With DFT (PBEsol), we obtain for orthorhombic F7GaRbSc in No. 38 a conduction-band effective mass of 0.64 m0. Calculations on orthorhombic N2OZr6 in No. 58 with hybrid DFT (HSE06) (remark: doubtful: it includes the strain energy of another functional's geometry) yield a formation enthalpy of -1.49 eV per atom. With DFT (r2SCAN), we obtain for In_Mg in tetragonal MgSe2Zn in No. 122 (1 in every 8 substituted) a cell parameter a of 5.859 angstrom, a lattice parameter c of 11.59 angstrom, an average distance from the dopant site to its 4 nearest neighbors of 2.744 angstrom and a volume change per atom of 1.814 %. With DFT (r2SCAN), we obtain for an orthorhombic Mg2MnSe3(100) slab in No. 44 (film thickness 6.3 Å) (remark: not the ground state) an E_surf of 0.55 J m-2. With PET-OMAD-S+D3(BJ) (machine-learned potential), we obtain for triclinic Al2AsIn2Sb3 in No. 1 a softest optical mode frequency at q = 0 (negative if unstable) of 33.27 cm^-1. With SevenNet-l3i5 (machine-learned potential), we obtain for orthorhombic gallium orthoniobate in No. 30 (remark: without LO-TO splitting) a highest optical phonon frequency at Γ of 806 cm^-1. Calculations on P_S (site 3 of 5) in trigonal Mo4S5Se2Te in No. 156 (1 in every 15 substituted) with r2SCAN+D3(BJ) (remark: doubtful: the k-mesh, or the interpolation on it, may be too coarse) yield an average distance from the dopant site to its 3 nearest neighbors of 2.432 angstrom. Calculations on N_S (site 2 of 3) in trigonal PtS3SnTe in No. 156 (1 in every 12 substituted) with revTPSS (remark: doubtful: it includes the strain energy of another functional's geometry) yield a ΔE_sub of 3.43 eV. With DFT (r2SCAN), we obtain for a neutral Pt vacancy in Ca2PtPdSn4 in Amm2 (32-atom cell) an average outward relaxation of the first-neighbor shell around the defect of -0.054 angstrom and a max. displacement of host atoms of 0.113 angstrom. Calculations on an orthorhombic NiYb(010) slab in No. 62 (film thickness 9.7 Å) with BEEF-vdW (remark: doubtful: it includes the strain energy of another functional's geometry) yield an E_surf of 1.05 J m-2. With hybrid DFT (HSE06), we obtain for the (110) surface of Tl4InBr5 in I4/m (7.3 Å film) a CBM depth below vacuum of 2.40 eV. With N12, we obtain for an orthorhombic CdMg2Se5Zn2(100) slab in No. 44 (film thickness 4.1 Å) an ionization potential (IP) of 5.80 eV. Calculations on a monoclinic CsH5K4(010) slab in No. 12 (film thickness 8.1 Å) with hybrid DFT (HSE06) yield a calculated E_g^dir of 3.340 eV. Calculations on Cr12SnSi3 in Fm-3 with MACE-MPA-0 (machine-learned potential) yield an aggregate shear-wave velocity V_S of 4.019 km/s and a Debye characteristic temperature from elastic data of 583.6 K. Calculations on a neutral Sr vacancy (4-fold site) in Sr5Ag3 in Fmmm (32-atom cell, Sr-rich) with SevenNet-0 (machine-learned potential) yield an E_f of 0.38 eV. With OFR2, we obtain for BaIrP in Cmce a density of electronic states g(E) within roughly 0.4 eV on either side of the Fermi level of 0.471 states/eV per atom. Calculations on a monoclinic GePd5(110) slab in No. 12 (film thickness 4.4 Å) with HISS yield a calculated E_g of 0.00 eV. Calculations on Hf2Ta2C3 in R3m with DFT (PBEsol) (remark: without LO-TO splitting) yield a highest optical phonon frequency at Γ of 686 cm^-1. Calculations on an ultrathin sheet of Se4TeV with TM yield an ionization potential (IP) of 5.01 eV. Calculations on triclinic As6Cd3Sb2Sn4Zn in No. 1 with PET-MAD-S 1.6+D3(BJ) (machine-learned potential) yield an incompressibility of 53 GPa. With DFT (PBEsol), we obtain for Rb2K2CdP2 in R-3m a reciprocal of the direction-averaged inverse hole effective mass of 1.904 m0, a Hill-averaged shear modulus G_H of 7.96 GPa, an isotropic Young's modulus in the Voigt–Reuss–Hill (VRH) scheme of 20.51 GPa, a single-crystal elastic constant C11 of 28.53 GPa and a single-crystal elastic constant C12 of 11.12 GPa. With hybrid DFT (HSE06), we obtain for Ca_Mg in cubic MgRhSb in No. 216 (1 in every 8 substituted) a density of electronic states g(E) within roughly 0.4 eV on either side of the Fermi level of 0.487 states/eV per atom. Calculations on an orthorhombic Ag3CaSr(001) slab in No. 63 (film thickness 9.3 Å) with hybrid DFT (HSE06) yield an E_vac − E_F of 3.13 eV. Calculations on the (110) surface of ZrPtZn2 in F-43m (8.9 Å film) with SevenNet-l3i5 (machine-learned potential) yield an E_surf of 0.71 J m-2.